Calculated properties

compound, space group, case, functional, remark, result
a-In–Ga–Zn–O with cation ratio In:Ga:Zn = 1:4:1, -, "O atom (bonded to 1 In and 2 Ga; 3.85 Å from the defect) at an O vacancy holding one H (charge -1; as H on metal; the missing O was bonded to 1 In and 2 Ga; nearest metals In at 1.8 Å, Ga at 1.8 Å, Ga at 2.4 Å, Ga at 3.2 Å and Ga at 3.3 Å)", HSE06 on r2SCAN geometries, "such values missed their lab check; a learned potential made the glass; metals trap two of the electrons, and in HSE06 such forms are almost never as stable as charge +1", NQCC C_Q for ¹⁷O 5.46 MHz
initially clean β-Si₃N₄(101̄0) with 4.5 H/nm² adsorbed, -, surface area of 1.32 nm² per cell, HSE06//r2SCAN+rVV10, "a rebuilt layer, which a real surface needn't reach", "energy of the highest occupied electronic state in the slab's upper half, with the vacuum level at zero -5.80 eV; lowest unoccupied eigenvalue of the upper half of the slab, aligned to the vacuum level -1.88 eV"
w-aluminium nitride, -, "Na_Al, net magnetization 2 μB (q = 0), 1 μB (q = -1), metastable geometry for q = -1", r²SCAN, "such barriers missed their lab check, and real ones can be far lower", "Marcus-theory energy barrier to hole capture, initial charge -1 0.18 eV"
SiH₃Cl/Si-terminated Mo₃Si(110) with an Mo precoverage of 17.7 nm⁻², -, in-plane cell area 1.35 nm², RPBE//rev-vdW-DF2, the same calculation in rev-vdW-DF2 missed its lab check on clean surfaces; an adsorbed state may be short-lived; it may split as it lands, "adsorption energy, with more negative values meaning stronger binding -0.24 eV"
the reaction Rh(MeCp)(chd)* → Rh(chd)* + (MeCp)* on Rh(100), -, "chd: 1,3-cyclohexadiene", RPBE//rev-vdW-DF2, "the path may rise further; only an estimate, as no saddle converged", "apparent activation barrier, referenced to the gas-phase reactant 0.38 eV"
Ge(100)-2×1 fully covered by Cl-Ge-Ge-Cl dimers, -, "one impact of a neutral 25 eV Ar atom, perpendicular impact 0.1 Å from the topmost atom (Cl), trajectory 0.10 Å from Cl at +2.0 Å relative to the top and 0.69 Å from Ge at the top, substrate T = 0 K", r2SCAN molecular dynamics, "one trajectory, not a mean", "max. Ar depth relative to the highest host atom (positive below, negative above) -3.17 Å; r_min(projectile–Cl) over the trajectory 1.57 Å; largest kinetic energy acquired by a recoiling Ge atom of the target 11.92 eV; largest kinetic energy acquired by a recoiling Cl atom of the target 11.13 eV"
bare monoclinic-phase ZrO₂ (1̄11) substrate, -, "Ta atom (bonded to 5 N, and to O of the surface) of intact adsorbed Ta(NMe2)5, adsorbed at an areal density of 0.75/nm²", PBEsol ΔSCF on r2SCAN+rVV10 geometries, "its lab check passed, but had no case like this; partly dissociated, with a bond stretched by over 18%; its calibration, in a metal, may not carry over; less sure for a transition metal in a compound", binding energy E_b of the tantalum 4f7/2 level with respect to the vacuum level of the surface without adsorbates (calibrated to one measured line) 29.69 eV
monoclinic hafnium dioxide, P2₁/c, "Nb_Hf–Si_Hf, q = -1, S = 1, approximate C1 symmetry", PBEsol on HSE06 geometries, -, N↑ − N↓ summed over all Hf atoms 0.19 electrons; N↑ − N↓ summed over all Nb atoms 1.30 electrons; N↑ − N↓ summed over all O atoms 0.49 electrons; N↑ − N↓ summed over all Si atoms 0.03 electrons
amorphous In-Ga-O with In:Ga = 3:1, -, "O atom (bonded to 3 In; 3.07 Å from the defect) at an O vacancy with one H 3.7 Å away (charge -1; as H on metal; the missing O was bonded to 2 In and 1 Ga; the metals nearest to the vacant site are In at 2.0 Å, In at 2.0 Å, In at 3.4 Å, In at 3.4 Å and In at 3.5 Å)", HSE06 on r2SCAN geometries, "such values missed their lab check; a learned potential made the glass; metals trap two of the electrons, and in HSE06 such forms are almost never as stable as charge +1", NQCC C_Q for ¹⁷O 5.66 MHz
clean (112̄0) surface of GaN, -, "reaction B(C2H5)3(g) → B(C2H5)2* + C2H5* (dissociative adsorption; B(C2H5)2 goes to the N atom and C2H5 to the Ga atom) at two bonded surface atoms (bare Ga and bare N), in-plane supercell area of 1.14 nm²", HSE06-D3(BJ)//r2SCAN+rVV10, "its k-points omit Γ, so the gap may be too wide", "theoretical initial band gap E_g of the thin slab with its surface states 3.94 eV; highest occupied orbital energy E_HOMO of the unreacted slab (vacuum level at zero) -6.65 eV; E_LUMO of the slab vs. vacuum (before the step) -2.70 eV; theoretical E_gap (thin slab, incl. surface states, TS) 3.79 eV; theoretical E_LUMO − E_HOMO of the thin slab with the products on the surface (surface states counted) 3.62 eV"
"antipolar orthorhombic (Pbca) HfO₂ doped with 6.25 cat.% La, charge-compensated by oxygen vacancies on 1.56% of the O sites", -, "Hf₃₀La₂O₆₃ SQS supercell, one configuration, matched to the polar phase's (001) plane at -3% biaxial strain, own lowest-energy orientation", LDA, not checked against measurements, "energy difference from the polar Pca2_1 film, E − E_film(Pca2_1) -79.5 meV per formula unit"
a-In–Ga–Zn–O with cation ratio In:Ga:Zn = 2:1:3, -, "Zn atom (bonded to 4 O at 1.97 to 2.05 Å), quenched structure 5, no defects", r2SCAN with semicore states, such values missed their lab check; a learned potential made the glass, C_Q(⁶⁷Zn) -11.6 MHz
amorphous In-Ga oxide (In:Ga = 1:1), -, "In atom (bonded to 5 O; 3.07 Å from the defect) (the lower in coupling of 2 such) at interstitial H (charge -1; as H on metal; nearest metals Ga at 1.7 Å, Ga at 2.0 Å, In at 3.1 Å, In at 3.1 Å and In at 3.3 Å)", HSE06 on r2SCAN geometries, "such values missed their lab check, which had only other elements; a learned potential made the glass; usually not the lowest form at this charge", ¹¹⁵In C_Q -274 MHz
a-In–Ga–Zn–O with cation ratio In:Ga:Zn = 10:1:1, -, "10 non-hydroxyl O atoms (those within 4 Å of the defect) at interstitial H (charge -1; as a hydroxyl; nearest metals In at 2.7 Å, In at 2.8 Å, Zn at 2.9 Å, In at 3.2 Å and In at 3.3 Å)", r²SCAN, "not checked against measurements; a learned potential made the glass; it may ionize in a larger cell; metals trap two of the electrons, and in HSE06 such forms are almost never as stable as charge +1; without the cell's charged background, about 0.2 eV higher per unit of positive charge", "mean O 1s ΔBE (initial state, same atoms, defective minus defect-free) -0.08 eV"
Al₇BN₈, Cm, "Li_B, chemically ordered alloy, growth conditions giving the lowest formation energy, Δμ(Li) = -0.66 eV, Δμ(B) = -1.72 eV with respect to elemental Li and B", r2SCAN with HSE06 band edges, the host itself is unstable; the chemical potentials are unsure; not converged with the cell's size; not checked against measurements, defect formation energy of the +2 charge state for E_F at the valence band edge 1.70 eV; defect formation energy of the -2 charge state for E_F at the valence band edge 4.43 eV; formation energy with the Fermi level at midgap -0.66 eV
an O vacancy near the interface of Si4O5N2 on Si(001), -, "4.7 Å into the amorphous Si4O5N2 from interface 1, total charge 0, reaction: among the atoms of Si-Si + HF, a step that breaks F-H and forms Si-H and Si-F", HSE06, one path at one site in one model; the start is hardly a minimum; the reactants have a lower arrangement; the products have a lower arrangement; not checked against measurements, "energy difference between final and initial states, E_f − E_i -4.10 eV"
an extra Au atom in amorphous Ta39Al14N47, -, "relaxed from the largest voids, mean over sites", r²SCAN, a learned potential made the glass, Bader charge of Au at its equilibrium site -0.96 e; volume enclosed by the zero-flux surfaces around Au at its equilibrium site 22.2 Å3; magnetic moment of Au at rest 0 μB; nearest-neighbor distance of Au in the relaxed structure 2.38 Å
third transition state in the aqueous oxidation of the Si-Si bond of SiF3-SiH2OH (a cluster model of silicon) by H2O2, -, "3 further explicit waters, etchant at 1 mol/L, multistep oxidation; at this point: 2 Si-O bonds form, Si-Si breaks, O-O breaks and H transfer", ωB97M-V/SMD//B3LYP-D4, -, Si-Si Wiberg bond order (bond to the leaving group) 0.65; IAO-derived charge of the silicon center 1.74 e; IAO charge q(Si) of the leaving atom 0.76 e
"strained Ge₀.₈₇₅Sn₀.₁₂₅(001)-(2×1):H, lattice-matched in plane to Ge (−1.9%), with the reaction site excluded from the H coverage", -, "reaction SiH2Cl2(g) → SiH2Cl* + Cl* (dissociative adsorption) at the two atoms of one dimer (bare Ge and bare Ge), A = 2.56 nm² per surface cell", transition-state theory on RPBE//r2SCAN+rVV10, r2SCAN+rVV10 missed its lab check on barriers; one random arrangement of the alloy, "log rate (base 10, s⁻¹ per free site) with the gas at 1 Torr as the initial state, at 300 °C -5.7; log rate (base 10, s⁻¹ per free site) with the gas at 1 Torr as the initial state, at 400 °C -4.7; log rate (base 10, s⁻¹ per free site) with the gas at 1 Torr as the initial state, at 500 °C -3.9"
gas-phase reaction of IrH(CO)₃ with CH₄ giving the oxidative-addition product IrH₂(CH₃)(CO)₃, -, -, PBE0-D3(BJ)//ωB97X-D3(BJ), the same calculation in ωB97M-V missed its lab check on transition metals' reaction enthalpies, ΔH of reaction at 298 K 4.5 kJ mol⁻¹
"hydroxylated wurtzite ZnO(0001), with 5.6 bridging OH per nm²", -, "surface O atom (bonded to H and Zn, and to In of the adsorbate; donating an H bond to O; 0.6 Å above the adsorbate-free surface's top heavy atom) beside the adsorbed product of the step O-H* + In(NMe2)3 → O-In(NMe2)2* + HNMe2, coverage 0.92 per nm²", HSE06 ΔSCF on r2SCAN+rVV10 geometries, "its lab check passed, but had no case like this; the slab has an unscreened polarization field; the slab's own field lowers the top's lines by roughly 0.2 eV against the substrate's; the product may have lower forms", binding energy E_b of the oxygen 1s level with respect to the vacuum level of the surface without adsorbates (calibrated to one measured line) 534.02 eV; O 1s binding energy shift relative to the substrate peak 0.91 eV
GeS₂ glass, -, "one Xe atom, saddle-point configuration at one amorphous cell's bottleneck, nearest atom 2.1 Å from the bottleneck center in the gas-free matrix, minimum penetrant–matrix distance Xe–S 3.35 Å", r2SCAN+rVV10, "a learned potential made the glass; bonds of the glass change; the top is approximate, as no saddle converged", highest harmonic normal-mode frequency of the gas species with the glass network fixed 100 1/cm; 2nd highest harmonic eigenfrequency of the guest with the glass immobilised 60 1/cm
h-BN, P63/mmc, "C on B's site next to C on N's site, at the measured lattice, charge +1, spin 1/2, about C2v symmetry, nucleus: N with 1 C at 1.36 Å and 2 B at 1.48 to 1.51 Å, 2.41 Å from the atom with the most spin, mean of 2 alike", HSE06, -, ¹⁴N isotropic hyperfine coupling constant 2.95 MHz; axial part b of the ¹⁴N hyperfine interaction (A∥ = a_iso + 2b) 3.93 MHz; ¹⁴N NQCC 1.76 MHz; asymmetry parameter η 0.35; local spin population from Voronoi analysis 0.072 electrons; atomic s spin population ρ_s (PAW sphere) 0.002 electrons
AlH₂(acac)* → AlH₂* + acac* on Pt(111), -, acac: acetylacetonate, harmonic transition-state theory on RPBE//rev-vdW-DF2, "the path may rise further; only an estimate, as no saddle converged; further bonds break past the saddle; the reactant is unbound in this method, so this means little", log10 k_fwd (s⁻¹) at 200 °C 10.8; log10 k_fwd (s⁻¹) at 300 °C 11.1; log10 k_fwd (s⁻¹) at 400 °C 11.3
CuAu-I ordered InGaAs2, P-4m2, "Ru on Ga's site, In and Ga in alternate (001) planes (the real alloy is mostly random), charge +1, atom: As with 1 Ru at 2.37 Å, 1 Ga at 2.53 Å and 2 In at 2.67 Å, 2.4 Å from the defect", PBEsol ΔSCF on r2SCAN geometries, such values missed their lab check; one k-point can split like atoms by about 0.3 eV, As 3d core-electron binding energy shift (ΔCEBE) relative to the pristine lattice 0.23 eV
HCOOH adsorbed on the Ir(111) surface with 1.9 preadsorbed EtCp ligands per nm², -, in-plane cell area 1.61 nm², r2SCAN+rVV10//rev-vdW-DF2, the same calculation in rev-vdW-DF2 missed its lab check on clean surfaces, "adsorption energy, with more negative values meaning stronger binding -0.70 eV"
(101) face of alpha-cristobalite SiO₂ carrying 4.9 hydroxyls per square nanometre as single silanols, -, "C atom (in C12H14Y; bonded to 3 C and Y; one of 2 alike) of the adsorbed product of the step O-H* + Y(MeCp)3 → O-Y(MeCp)2* + MeCpH, adsorbed at an areal density of 0.61/nm²", r2SCAN+rVV10, the product may have lower forms, shortest C-C bond distance 1.41 Å; longest C–C bond length 1.50 Å; d(C–Y) 2.73 Å; vertical offset Δz from the highest non-H atom of the pre-adsorption surface 2.3 Å
alpha-aluminium oxide, R3̄c, "N_O–Zr_Al, charge -1, spin 1/2, about C1 symmetry, nucleus: Al with 6 O at 1.80 to 2.02 Å, 3.21 Å from the atom with the most spin", HSE06, the isotropic part lacks core polarization, isotropic component of the aluminum-27 hyperfine interaction 8.99 MHz; b(²⁷Al) = (A_∥ − A_iso)/2 -0.70 MHz
amorphous InGaZnO4 with 6.9 OH per nm², -, "band of the Mo-Cl stretch of Cl bonded to Mo (mixed with the In-O stretch of OH bonded to Ga and In; one mode per cell) at the reacting site before the step O-MoO2Cl* + H2O → O-MoO2(OH)* + HCl (earlier: MoO2Cl2 binds at O-H and loses Cl as HCl), 1.2 nm² cell", r2SCAN+rVV10, "one small patch, and a learned potential made the glass", d_avg of the bonds involved in the stretching mode 2.338 Å; longitudinal Cartesian force constant between the bonded atoms 10.7 eV/Å²
polar orthorhombic (Pca21) HfO2 with Y on 6.25% of the cation sites and compensating vacancies on 1.56% of the O sites, -, "(111) film at -3% biaxial strain, one quasi-random Hf30Y2O63 cell, uniform polarization reversal through the tetragonal structure", LDA, not checked against measurements, "transition-state energy for polarization switching, relative to the initial polar state 38.0 meV per formula unit; energy of the switched state relative to the initial state, with the dopant sites unchanged 18.6 meV per formula unit; half the switched polarization along c 54.7 μC/cm²"
HCOOH(a) → CHOH(a) + O(a) on the Ru(0001) surface with a preadsorbed chlorine density of 5.9 atoms/nm², -, in-plane cell area 1.02 nm², harmonic transition-state theory on optB88-vdW//rev-vdW-DF2, the same calculation in rev-vdW-DF2 missed its lab check on clean surfaces' barriers; an adsorbed state may be short-lived, "log10(k_rev/s⁻¹) at 300 °C, per site at unit coverages 4.9"
bixbyite indium sesquioxide, Ia3̄, "N_O–Zn_In, charge +2, C1 symmetry, atom: the defect's N, with 1 O and 1 Zn as neighbours", r²SCAN, -, maximum eigenvalue of the atom's 3×3 on-site Hessian block (all other atoms frozen) 53.1 eV/Å²; middle eigenvalue of the on-site force-constant matrix with all other atoms held fixed 4.41 eV/Å²; lowest eigenvalue of the single-atom Hessian (all other atoms frozen) 2.18 eV/Å²